DFT results

According to LAK on r²SCAN geometries, an O atom (bonded to 4 In; 3.49 Å from the defect) at an O vacancy holding one H (charge +1; as H on metal; the missing O was bonded to 3 In; nearest metals In at 2.0 Å, In at 2.3 Å, In at 2.3 Å, Zn at 3.0 Å and In at 3.4 Å) in non-crystalline In-Zn oxide of metal composition In:Zn = 5:1 (remark: such values missed their lab check; a learned potential made the glass) has a ¹⁷O quadrupole coupling C_Q (eQV_zz/h) of 2.47 MHz.
At the r2SCAN level, a Ga atom (bonded to 4 O; 3.77 Å from the defect) at an O vacancy (charge +2; the missing O was bonded to 2 In, 1 Ga and 1 Zn; nearest metals In at 2.0 Å, Zn at 2.0 Å, In at 2.4 Å, Ga at 2.6 Å and Ga at 3.6 Å) in a-In–Ga–Zn–O with cation ratio In:Ga:Zn = 2:3:1 (remark: not checked against measurements; a learned potential made the glass; without the cell's charged background, about 0.2 eV higher per unit of positive charge; with the core hole its sign may differ) shows an initial-state chemical shift of the Ga 1s binding energy from its mean in the defect-free film of 0.18 eV and a Ga 1s binding energy shift in the initial-state approximation, relative to the same atom without the defect of -0.17 eV.
According to rev-vdW-DF2, the band of the symmetric Ge-Cl stretch of Cl bonded to Ge (mixed with the Ge-Si stretch of Si bonded to Ge and three Si; motion of the slab's own bonds; one mode per cell) at the reacting site after the step GeCl4(g) → GeCl3* + Cl* (at two bonded surface atoms (bare Si and bare Si)) on H/Si(110) (H-capped everywhere but the reacting site) (cell area 1.3 nm²) (remark: the product may have lower forms) has an average length of the stretching bonds of 2.182 Å.
At the r²SCAN ΔSCF on HSE06 geometries level, a Ge atom (bonded to 4 O at 1.72 to 1.74 Å; 4.9 Å into the amorphous GeO2 from the interface) in a stack of GeO2 on Ge(001) (remark: atoms' shifts narrowly missed their lab check; one small model of the interface; includes this model's interface dipole) shows an E_B − ⟨E_B⟩ for Ge 2p (average taken inside the Ge layer) of 2.20 eV.
At the BEEF-vdW on rev-vdW-DF2 geometries level, an ordered monolayer of the carboxylic acid C13H10O2 (R-COOH → RCOO* + ½ H2, R = biphenyl-4-yl) on clean RuAl(110) surface (remark: not checked against measurements; r2SCAN+rVV10's magnetism here may be an artefact; a small difference, which magnifies errors) shows a ΔE per added molecule (3.19 → 3.99 molecules/nm², ΔE < 0 favorable) of -2.9 eV.
According to DD-PBE0, interstitial O in amorphous In-Ga oxide (In:Ga = 1:1) (at a site where it rests at charge 0 as a peroxide ion, with O bonded to Ga at 1.94 Å, In at 2.27 Å, and O bonded to Ga at 1.89 Å, Ga at 2.07 Å, Fermi level at the conduction band minimum, against ½O2) (remark: a learned potential made the glass; not checked against measurements, and a related check on crystals missed; a single hole may be bound too weakly; one site in one model) has a ΔE_f (charge -1) of 0.26 eV.
At the PBE0-D3(BJ)/SMD//B3LYP-D4 level, the aqueous cleavage of the Si-C bond of SiF3-CH2SiH3 (a cluster model of SiC or SiCO) by two HF (3 further explicit waters, etchant at 1 mol/L, its parts already together, associative path) (remark: this method missed its lab check; the change with temperature is unreliable) shows a log10(k_Eyring/s⁻¹) per bond at 80 °C with 1 mol/L pre-associated etchant of -9.6.
According to LAK on r²SCAN geometries, an In atom (bonded to 7 O; 3.96 Å from the defect) at interstitial H (charge +1; as a hydroxyl; nearest metals In at 2.3 Å, In at 2.5 Å, In at 2.6 Å, Zn at 2.7 Å and In at 2.8 Å) in amorphous In-Ga-Zn oxide (In:Ga:Zn = 3:2:1) (remark: such values missed their lab check, which had only other elements; a learned potential made the glass) has a C_Q(¹¹⁵In) of 158 MHz.
According to PBEsol on r²SCAN geometries, Ir migration by the vacancy mechanism in TiSi2 [Fddd] (on Ti's site, paired with a vacancy of Ti, axes a < b < c, rich limits set by the pure elements or spontaneous vacancies, ignoring other compounds) (remark: the same calculation in r2SCAN missed its lab check; an upper bound; diffusion in real samples may be far faster) has an activation energy of diffusion with equilibrium vacancies, Ti-rich of 7.95 eV and an activation energy of diffusion with equilibrium vacancies, Si-rich of 5.94 eV.
According to rev-vdW-DF2, an AbbA BccB-stacked parallel GaSe bilayer (biaxial strain ε = -2%, site order: bottom to top, uppercase = anion) (remark: not checked against measurements) has a VBM energy with the top-side vacuum level set to zero of -5.776 eV and an E_CBM − E_vac (top side) of -3.958 eV.
According to harmonic transition-state theory on optB88-vdW//rev-vdW-DF2, Zr(CH₃)₂(ads) → Zr(CH₂)(CH₃)(ads) + H(ads) on Al-terminated D023-ZrAl₃(110) (remark: the same calculation in rev-vdW-DF2 missed its lab check on barriers; the barrier may be too low, as DFT didn't follow the whole path) has a log10 k_f(200 °C) in s⁻¹ of 4.1, a log10 k_f(300 °C) in s⁻¹ of 5.6, a log10 k_f(400 °C) in s⁻¹ of 6.7 and a log10 of the reverse rate constant in s⁻¹ at 300 °C, per site at unit coverages of 6.1.
At the rev-vdW-DF2 level, the elementary step SiH₃CH₃* → SiH₂CH₃* + H* on CoSi₂(111) (Si termination) with CO pre-adsorbed at 3.6 per nm² (surface cell area 1.12 nm²) (remark: this method missed its lab check on clean surfaces' barriers) shows an E_a from the adsorbed reactant of 0.60 eV, a transition-state energy relative to the separately adsorbed products of 1.09 eV and a TS energy shift, covered minus clean surface, gas-referenced of 0.11 eV.
At the transition-state theory on HSE06-D3(BJ)//r²SCAN+rVV10 level, the reaction O-H* + O-Ga(OH)2* → (O)2Ga(OH)* + H2O (condensation; following O-H* + GaMe3 → O-GaMe2* + CH4 and then O-GaMe2* + H2O → O-GaMe(OH)* + CH4 and then O-GaMe(OH)* + H2O → O-Ga(OH)2* + CH4; the grafted Ga is bonded to one O and one OH of the surface) on hydroxylated monoclinic HfO2(-111), with 2.3 terminal OH and 2.3 bridging OH per nm² (1.31 nm² cell) (remark: not checked against measurements; the products lie above the transition state) shows a common logarithm of the reaction rate constant over the barrier (s⁻¹) at T = 100 °C of -4.7, a common logarithm of the reaction rate constant over the barrier (s⁻¹) at T = 200 °C of -1.1, a common logarithm of the reaction rate constant over the barrier (s⁻¹) at T = 300 °C of 1.3 and a common logarithm of the reaction rate constant over the barrier (s⁻¹) at T = 400 °C of 2.9.
According to r²SCAN+rVV10, H-covered ZrN(100) at a coverage of 28.6 H atoms/nm², starting from the clean surface (0.84 nm² surface cell) (remark: a rebuilt layer, which a real surface needn't reach; from a provisional projection) has a bond-averaged H-Zr ICOHP for added H atoms with Zr coordination number 2 of -2.30 eV and a mean hydrogen–zirconium bond order (ICOBI) for added hydrogen bound to 2 Zr of 0.40.
At the r2SCAN level, interstitial H in amorphous In-Sn-Zn oxide (In:Sn:Zn = 1:1:1) (mean over samples) (remark: a learned potential made the glass; the activation energy is too high, to judge by measurements on In-Ga-Zn oxides) shows a long-range E_m from the lowest-energy site in the +1 charge state of 1.34 eV.
At the RPBE ΔSCF on r²SCAN+rVV10 geometries level, a Cl atom (bonded to 3 Pt of the surface) of the adsorbed product of the step TiCl4 → TiCl3* + Cl* on bare (111)-oriented platinum surface (surface concentration Γ = 0.94 nm⁻²) (remark: not checked against measurements; the program warned about the relaxation's electronic state; the product may have lower forms) shows a ΔBE(Cl 2p3/2) vs. Cl bonded to Ti in TiCl₄(g) (adsorbate-free surface work function Φ added) of -1.88 eV.
At the TASK level, interstitial H near the HfO₂/GaN(0001) interface (amorphous HfO₂ side of interface 2, 4.6 Å in, GaN N face (0001̄), bonds to 1 O when q = +1, to 3 Hf when q = -1) (remark: one site in one model; the same calculation in HSE06 missed its lab check) shows a +1/-1 trap level above the GaN valence band edge of 2.43 eV.
At the r²SCAN with a full core hole level, an O atom (neighbours Ga at 1.94 Å (which has 5 O), Ga at 2.09 Å (5 O), In at 2.17 Å (6 O), In at 2.22 Å (5 O)) in non-crystalline In-Ga oxide of metal composition In:Ga = 2:1 (melt-quench model no. 1, without defects, 1 eV smearing, energy calibration from the experimental ZnO peak position) (remark: not checked against measurements; a learned potential made the glass) shows an oxygen K-edge photoabsorption cross section at peak 1 of 3 of 1.45 Mb, a σ_peak (O K-edge, 2nd of 3 peaks) of 0.71 Mb and a maximum cross-section of the 3rd of 3 peaks in the O K-edge absorption spectrum of 0.76 Mb.
At the r²SCAN+rVV10 level, a parallel bilayer of MgCl2 on GaS with its upper layer shifted 1/6 of the cell's long diagonal from AbbA AbC stacking (sites lettered from the bottom, anions in capitals, strained to a common lattice, AbbA BcA is at 1/3) (remark: not checked against measurements) shows a ΔE relative to the AbbA BcA configuration of 31.95 meV per unit cell, a vertical separation between the closest atomic planes of neighboring layers of 3.513 Å and an electrostatic potential jump from the vacuum below to the vacuum above of 55.7 mV.
According to r2SCAN, an Al antisite on the As site (Al_As) in zinc-blende AlAs (spin-polarized, total moment 1 μB at charge state -1 and 0 μB at charge state -2) (remark: such values missed their lab check) has a lattice relaxation energy in charge state -1, starting from the relaxed structure of charge state -2 of 0.24 eV, a Huang–Rhys factor S for relaxation in charge state -1 from the geometry of charge state -2 of 12, a ħω_eff, charge state q = -1, along the -1/-2 configuration coordinate of 18 meV, a lattice relaxation energy in charge state -2, starting from the relaxed structure of charge state -1 of 0.23 eV, a Huang–Rhys factor S for relaxation in charge state -2 from the geometry of charge state -1 of 12 and a ħω_eff, charge state q = -2, along the -1/-2 configuration coordinate of 17 meV.
At the r²SCAN+rVV10 level, initially bare α-quartz SiO2(0001), closed by siloxane bridges, after replacing 1.4 O per nm² by 2 Cl each (1.44 nm² cell) (remark: a rebuilt layer, which a real surface needn't reach) shows a HOMO level of the slab's upper half relative to vacuum of -8.63 eV and a local LUMO energy in the slab's upper half (vacuum level as zero) of -2.30 eV.
At the r2SCAN level, cleavage on the (111) plane of tetragonal Cu-Au compound CuAu [P4/mmm] (L1₀ structure) (remark: this method missed its lab check; leaves out plastic flow and lattice trapping) shows a mode I critical stress intensity factor from the Griffith criterion, minimized over crack-front directions of 0.397 MPa m^0.5 and a Griffith K_Ic for the toughest crack-front direction of 0.508 MPa m^0.5.
At the r2SCAN level, Bi solute at the Σ13 (431)/[1̄11] symmetrical tilt grain boundary of bcc Mo (A = 1.01 nm² per solute) (remark: this method missed its lab check) shows an impurity segregation energy from substitutional solution in bulk molybdenum, energetically most favourable site (negative if bound) of -1.34 eV.
At the optB88-vdW//rev-vdW-DF2 level, Cl adatom on the Ni-terminated (100) facet of δ-Ni₂Si, with lattice parameters b < a < c and 2.9 CH₂CHCH₂ per nm² preadsorbed (surface cell area 1.05 nm²) (remark: the same calculation in rev-vdW-DF2 missed its lab check on clean surfaces) shows an E_ad (negative = bound) of -3.29 eV and a shift in adsorption energy vs. the clean surface (positive if weaker) of 0.21 eV.
At the PBEsol on r²SCAN geometries level, the In interstitial (Inᵢ) in cubic TiN (titanium nitride) [Fm3̄m] (remark: not checked against measurements; it pushes an atom of Ti off its site) shows a heat of solution of In from bulk indium of 14.58 eV.
At the r²SCAN molecular dynamics level, a recoiling O atom in InGaZnO₄ (indium gallium zinc oxide) (layered, Ga/Zn-ordered, axes b < a < c, PKA bonded to 1 Ga and 3 In, 182-atom supercell, 0 K, recoil ~3° off [001], 56° from the closest bond direction, impact parameter 1.7 Å to the O atom 4.5 Å ahead, single trajectory, recoil energy 15.7 eV) (remark: may be off, as a trajectory didn't conserve energy well) shows an E_pot(t = 2.45 fs) − E_pot(perfect crystal) of 0.77 eV, an E_pot(t = 4.09 fs) − E_pot(perfect crystal) of 1.84 eV, an E_pot(t = 5.76 fs) − E_pot(perfect crystal) of 3.13 eV, an E_pot(t = 8.37 fs) − E_pot(perfect crystal) of 5.05 eV, an E_pot(t = 12.2 fs) − E_pot(perfect crystal) of 6.87 eV and an E_pot(t = 18.96 fs) − E_pot(perfect crystal) of 7.67 eV.
According to HSE06 on r²SCAN geometries, an O atom (bonded to 2 In and 1 Ga at 1.83 to 2.12 Å) in a-In–Ga–Zn–O with cation ratio In:Ga:Zn = 1:2:1 (non-defective cell, melt-quench realization 7) (remark: such values missed their lab check; a learned potential made the glass) has a ¹⁷O quadrupole coupling C_Q (eQV_zz/h) of 5.33 MHz.
According to r2SCAN, MgZnO2 (Pmc21) with In on 3.12% of the Mg sites (6.6×10²⁰ cm⁻³) (ordered alloy, periodic array of neutral dopants, at the undoped r2SCAN lattice, no spin-orbit coupling) (remark: the same calculation in HSE06 missed its lab check) has a Fermi energy referenced to the VBM of 3.171 eV, a blue shift of the absorption edge of 0.520 eV, an optical m* for n-type carriers of 0.470 m₀ and a Drude plasma frequency of 1.39 eV.
At the one-shot HSE06 on r²SCAN+rVV10 orbitals and geometries level, an isolated slab with 5 metal-atom layers built from bulk non-polar Pbcn ZrO₂ in the (111) orientation (orientation given for a 5.0 × 5.6 × 5.2 Å bulk cell, each surface with 2 NH in place of 2 O per 48 Å²) (remark: not checked against measurements; the Pbcn crystal isn't quite a minimum; it may have no barrier to the lower form; sensitive to the arrangement of H; only metastable; the k-mesh can miss a band edge) shows an E_vac − E_CBM(bulk) averaged over both faces of 1.35 eV.
At the LDA level, Li/Al co-doped zinc-blende ZnO (8.33% Li and 8.33% Al, as fractions of cation sites) (zero external stress, random alloy modelled by one Zn₄₀Li₄Al₄O₄₈ SQS) (remark: not checked against measurements) shows a lattice parameter a of 4.456 Å.
According to r2SCAN, one impact of a neutral 15 eV Ar atom on adsorbate-free Si₀.₅Ge₀.₅(100) with p(2×2) dimer buckling (incident along the normal, aimed at a point 0.1 Å from the highest Si atom, on a line that passes 0.10 Å from Si 0.9 Å below the top and 1.97 Å from Ge 3.1 Å below the top, slab at 0 K, at the moment of the greatest force on the projectile) (remark: not checked against measurements; one trajectory, not a mean) has a potential energy referenced to the undisturbed surface and a distant projectile of 8.00 eV.
According to HSE06 on r²SCAN geometries, interstitial F at the Si core of the 30° Shockley partial in cubic SiC [F4̄3m] (Burgers vector 1/6⟨112⟩, line along ⟨110⟩, glide plane (111), core structure: glide set, with its core atoms paired along the line, one defect per 12.3 Å of line) (remark: the same calculation in r2SCAN missed its lab check in Si) has a binding energy to the dislocation (positive = attractive) at a Fermi level 0.77 eV above the VBM of 3.60 eV and a binding energy to the dislocation (positive = attractive) at a Fermi level 2.23 eV above the VBM of 1.44 eV.